Q: What does rVV10 give for Sr4AgAs (P2/m)?
A: The mean Sr-site bond distance (CN = 3) is 3.162 Å.

Q: What does DFT-PBEsol give for Al2GaIn2N5 (R3m, No. 160) (-1% axial strain in the [1-100] direction)?
A: The cell volume per atom is 12.5 Å³/atom.

Task: estimate the DFT-PBEsol result for Sn3Pb3Se2Te4 (C2/m, No. 12) ((010) biaxial strain, ε = -3%).
Answer: cell volume per atom 29.4 Å³/atom

Task: estimate the DFT-PBEsol result for AuPdCa2 (Amm2, No. 38).
Answer: cell volume per atom 23.6 Å³/atom

Q: What does DFT-PBEsol give for ZnCd3Se3Te (Pm, No. 6) ((010) biaxial strain, ε = -1.6%)?
A: The total energy per atom referenced to zero strain is 3.315 meV atom⁻¹ and the ⟨σ∥⟩ (tension positive) is -1.160 GPa.

Task: estimate the MACE-MPA-0 (machine-learned potential) result for Cu3AsO2Se2 (C2, No. 5).
Answer: cell volume per atom 16.7 Å³/atom

Q: What does DFT (r2SCAN) give for Mg3ZnO4 (Pmmm) (at 12 GPa)?
A: The cell volume per atom is 8.8 Å³/atom.

Q: What does DFT (LDA) give for Co4AsP3SeS3 (R3, No. 146) (remark: doubtful: it includes the strain energy of another functional's geometry)?
A: The energy of mixing ΔE_mix (reference states: Co4P4SeS3 and Co4As4SeS3, both in space group R3) is 19.11 meV atom⁻¹.

Q: What does DFT-PBEsol give for Zn5SeTe4 (I-4, No. 82) (remark: doubtful)?
A: The static εr is 11.4.

Task: estimate the DFT-PBEsol result for VWTe4 (P-6m2, No. 187) (remark: doubtful: it includes the strain energy of another functional's geometry).
Answer: formation energy per atom -0.13 eV/atom

Q: What does DFT-PBEsol give for Ag2Se3Mo3O16 (C2, No. 5) (remark: doubtful)?
A: The direction-averaged hole mass mh (harmonic mean) is 5.938 mₑ.

Task: estimate the PET-MAD-S 1.6 (machine-learned potential) result for Ga7Al (P-6m2).
Answer: cell volume per atom 17.3 Å³/atom

Q: What does hybrid DFT (HSE06) give for Ag4TeSe (P4mm, No. 99)?
A: The cell volume per atom is 28.6 Å³/atom.

Task: estimate the hybrid DFT (HSE06) result for GaZn2Ni6Hf3 (Immm, No. 71).
Answer: density of states within about 0.4 eV of the Fermi energy 0.486 states/eV per atom

Q: What does hybrid DFT (HSE06) give for Ni2Cu2Al (I4/mmm) (+2% biaxial strain in the (001) plane, other dimensions held) (remark: doubtful: it relaxed to a cell whose proportions differ from the given one's by over 8%)?
A: The calculated band-gap energy is 0.00 eV.

Q: What does r2SCAN0 give for PbHgSn4S2Te4 (Cm, No. 8)?
A: The calculated Eg (direct) is 1.442 eV.